Simulation summary

r²SCAN predicts that polar orthorhombic (Pca21) HfO2 with Zr on 25% of the cation sites (stress-free, one quasi-random Hf24Zr8O64 cell) has an average clamped static dielectric constant of 22.6, a long-axis (a) static dielectric constant, strain-clamped of 19.8, a static relative permittivity ε_r along the b axis at constant strain of 24.7 and a low-frequency dielectric constant along [001], the polar axis, at constant strain of 23.2.
HSE gives polar Pca2₁ ZrO2 with cation-site fractions of 6.25% Y and 6.25% Nb (fully relaxed, single Zr28Y2Nb2O64 SQS) an average clamped static dielectric constant of 26.0, a long-axis (a) static dielectric constant, strain-clamped of 21.6, a static relative permittivity ε_r along the b axis at constant strain of 28.2 and a low-frequency dielectric constant along [001], the polar axis, at constant strain of 28.1.
r²SCAN predicts that polar orthorhombic (Pca21) Hf0.5Zr0.5O2 with Sn on 18.8% of the cation sites (stress-free, one quasi-random Hf13Zr13Sn6O64 cell) has an average clamped static dielectric constant of 23.7, a long-axis (a) static dielectric constant, strain-clamped of 18.7, a static relative permittivity ε_r along the b axis at constant strain of 24.8 and a low-frequency dielectric constant along [001], the polar axis, at constant strain of 27.5.
GGA-PBEsol predicts that La-substituted anatase TiO2 with 2 La on the Ti sublattice and 1 vacancy on the O sublattice per 16 f.u. (space group P1, lowest-energy configuration sampled, fully relaxed at zero pressure, a ≤ b in the parent anatase frame, single domain, strain held fixed, 0 K) (remark: the same calculation in r2SCAN+rVV10 missed its lab check; the anatase cell is partly reconstructed; functionals give different space groups; the cell is polar, so this may be a frozen ferroelectric's response) has a mean zero-frequency dielectric permittivity ε(0) of 44.7, a static dielectric constant along a of 63.8, a static dielectric tensor component ε_bb of 43.1 and a static relative permittivity along the c axis of 27.2.
GGA-PBEsol gives vacancy-compensated Gd-doped Pca2₁ HfO2, Gd on 6.25% of cation sites and vacancies on 1.56% of O sites ((111) film, -1% biaxial strain, one Hf30Gd2O63 SQS) (remark: not checked against measurements) an average clamped static dielectric constant of 21.9, a κ along the surface normal of the film (static, fixed strain) of 22.4, a mean high-frequency relative permittivity of 5.09, a long-axis (a) static dielectric constant, strain-clamped of 19.5, a static relative permittivity ε_r along the b axis at constant strain of 23.6 and a low-frequency dielectric constant along [001], the polar axis, at constant strain of 22.6.
r²SCAN predicts that Pr-substituted m-phase ZrO2 (P21/c) with a Pr cation fraction of 6.25% and a compensating O-vacancy fraction of 1.56% (fully relaxed, single Zr30Pr2O63 SQS) has an average clamped static dielectric constant of 20.7, a lowest principal static dielectric constant at constant strain of 17.2, an intermediate principal value of the clamped static dielectric tensor of 21.8 and a largest principal low-frequency dielectric constant, clamped (fixed strain) of 23.2.
DFT-LDA predicts that Ce-alloyed polar Pca2₁ ZrO2 with Ce on 12.5% of cation sites ((001) film, -2% biaxial strain, one Zr28Ce4O64 SQS) (remark: not checked against measurements) has an average clamped static dielectric constant of 27.0, a κ along the surface normal of the film (static, fixed strain) of 32.3, a mean high-frequency relative permittivity of 5.81, a long-axis (a) static dielectric constant, strain-clamped of 22.0, a static relative permittivity ε_r along the b axis at constant strain of 26.8 and a low-frequency dielectric constant along [001], the polar axis, at constant strain of 32.3.
GGA-PBEsol predicts that rutile TiO2 with 1 Sc for Ti and 1 F for O in 8 formula units (lowest arrangement found, stress-free, space group Imm2, the ideal rutile cell's axes a ≤ b, single domain at 0 K and fixed strain) (remark: the same calculation in r2SCAN+rVV10 missed its lab check; undoped rutile TiO2 comes out much too soft) has a mean zero-frequency dielectric permittivity ε(0) of 114, a static dielectric constant along a of 119, a static dielectric tensor component ε_bb of 119 and a static relative permittivity along the c axis of 105.